Computed values

When an O atom (bonded to 1 In and 2 Zn at 1.85 to 2.15 Å) in a-In–Ga–Zn–O with cation ratio In:Ga:Zn = 2:1:3 (quenched, defect-free, sample ID 1) is calculated with r2SCAN with semicore states (remark: such values missed their lab check; a learned potential made the glass), the oxygen-17 quadrupolar coupling C_Q is -3.14 MHz.
When AlH3(N(CH3)3) adsorbed on Ru(0001) precovered with 13.8 Al per nm² (1.02 nm² cell) is calculated with RPBE//rev-vdW-DF2 (remark: the same calculation in rev-vdW-DF2 missed its lab check on clean surfaces; an adsorbed state may be short-lived; it may split as it lands), the ΔΔE_ads vs. clean surface (positive = weaker binding) is 2.93 eV.
We ran r2SCAN-D4//ωB97X-D3(BJ) on gaseous ZrCpMe (name: (cyclopentadienyl)(methyl)zirconium) (remark: not checked against measurements; a ground state's spin is unsure) and found that its AEA is 0.59 eV and its anion VDE is 0.61 eV.
We ran DFT-PBEsol on Gd/Ta co-doped tetragonal Hf0.5Zr0.5O2 (P42/nmc) with 12.5% Gd and 12.5% Ta on the cation sites (σ = 0, single SQS configuration, Hf12Zr12Gd4Ta4O64) (remark: the same calculation in r2SCAN+rVV10 missed its lab check) and found that its ΔE vs. Pca2_1 is -3.4 meV per formula unit.
We ran PBE0-D3(BJ)//ωB97X-D3(BJ) on the bimolecular gas-phase insertion step SiH2 + TaCl5 → Ta(SiH2Cl)Cl4 (remark: the same calculation in ωB97M-V missed its lab check on transition metals' reaction enthalpies; the bond is only partly broken in the product) and found that its molar reaction enthalpy ΔrH at T = 298 K is -215.7 kJ mol⁻¹.
When the RuCl3 + F⁺ + 2e⁻ channel in the electron ionization of gas-phase RuFCl3 is calculated with PBE0-D3(BJ)//ωB97X-D3(BJ) (remark: not checked against measurements; a ground state's spin is unsure), the thermodynamic threshold energy at 0 K is 20.55 eV.
We ran DFT (LDA) on Ga-doped monoclinic ZrO2 (P21/c) with Ga on 12.5% of cation sites and charge-compensating vacancies on 3.12% of O sites (in-plane cell vectors of the polar phase's (001) plane scaled by 0% biaxial strain, own orientation of lowest energy, one special quasi-random Zr28Ga4O62 cell) (remark: not checked against measurements) and found that its smallest pseudocubic lattice constant is 5.002 Å, its intermediate pseudocubic lattice parameter is 5.185 Å and its max(apc, bpc, cpc) is 5.191 Å.
When phosphorus at an interstitial site in ordered Hf0.5Zr0.5O2 [No. 2] (ordered compound, μi set to the pure elements) is calculated with DFT-HSE06 (remark: a lower state may be missing; an unsure finite-size correction; not checked against measurements), the formation energy in the +5 charge state with the Fermi level at the valence band maximum is -10.26 eV.
When butanethiol adsorbed on clean TiC(100) (1.21 nm² surface unit cell, gas-phase pressure of 10 Pa) is calculated with transition-state theory on r2SCAN+rVV10 (remark: not checked against measurements), the log10 of the equilibrium fractional coverage by the intact molecule at 250 °C, ignoring reactions is -4.2.
When the reactant complex of the gas-phase oxidative addition Rh(Me-amd)(CO)2 + HCl → RhH(Me-amd)Cl(CO)2 (singlet; Me-amd: N,N'-dimethylacetamidinate) is calculated with ωB97X-D3(BJ), the ΔS(298 K, 1 bar) relative to separated reactants is -134.5 J/(mol K) and the q_Hirshfeld (first reactant fragment) is 0.09 e.
When an adlayer of CO on the Si-terminated (10-12) surface of NbSi2 (supercell area of 1.53 nm²) is calculated with rev-vdW-DF2, the work function for an areal density of 9.8 adsorbates per nm² is 5.49 eV, the adsorbate Bader charge, averaged over the adlayer, at 9.8 adsorbates/nm² is -0.86 e, the work function for an areal density of 11.7 adsorbates per nm² is 5.61 eV and the adsorbate Bader charge, averaged over the adlayer, at 11.7 adsorbates/nm² is -0.54 e.
We ran ωB97M-V/SMD//B3LYP-D4 on the formation of H2O and Ge(GeH3)3(OSiH2OH) from H2O2 and Ge(GeH3)3(SiH2OH) in aqueous solution (in pure water, 1 M undissociated molecules, continuum solvation only) (remark: checked against only a few measurements) and found that its free energy of reaction ΔGr (T = 25 °C) is -440.3 kJ mol⁻¹ and its ΔE_rxn (electronic) is -455.7 kJ mol⁻¹.
We ran DFT-r2SCAN on a Si dangling bond (backed by three Si, a centre of the Pb family) near the interface of Si(001)/Si2N2O system (0.8 Å into the Si from interface 1, total charge +1, reaction: among the atoms of Si-H + H in a bond of the channel, a step that breaks Si-H and forms Si-Si and H-H) (remark: one path at one site in one model; the same calculation in HSE06 missed its lab check) and found that its initial-state energy relative to the isolated neutral dangling bond, gas-phase H2 and a hole at the Si valence-band maximum is -0.20 eV and its FS energy vs. bare neutral DB, H2(g) and a hole at the Si VB edge is 0.43 eV.
We ran r2SCAN-D4//ωB97X-D3(BJ) on the gas-phase dissociative ionization e⁻ + HfF4(NCMe) → HfF4 + MeCN⁺ + 2 e⁻ (NCMe: acetonitrile) (remark: not checked against measurements) and found that its thermodynamic threshold energy at 0 K is 12.49 eV.
When an O atom (bonded to 1 In, 1 Ga and 2 Zn; 3.80 Å from the defect) at an O vacancy holding one H (charge -1; as H on metal; the missing O was bonded to 1 Ga and 2 Zn; nearest metals Ga at 1.5 Å, Zn at 1.7 Å, Zn at 1.8 Å, Zn at 2.7 Å and Ga at 3.3 Å) in a-In–Ga–Zn–O with cation ratio In:Ga:Zn = 1:3:6 is calculated with DFT-r2SCAN (remark: such values missed their lab check; a learned potential made the glass; metals trap two of the electrons, and in HSE06 such forms are almost never as stable as charge +1; the sign means little, as η is near 1), the oxygen-17 quadrupolar coupling C_Q is 2.83 MHz and the EFG asymmetry parameter η is 0.95.
We ran DFT-r2SCAN on the F_O defect in a-In-Ga-Zn-O with a cation ratio of In:Ga:Zn = 3:1:2 (average over sites) (remark: a learned potential made the glass; not checked against measurements; the sites that gave a value needn't be typical) and found that its ΔE for filling V_O with ½F2 (q = 0 → +1, EF = E_CBM, negative if favorable) is -4.79 eV and its ΔE for filling V_O with ½F2 (q = +2 → +1, EF = E_CBM, negative if favorable) is -4.35 eV.